Calculated properties

crystal & space group & functional & calculated bandgap energy [eV] \\
\hline
AuCu & I41/amd & PBEsol+SOC & 0.00 \\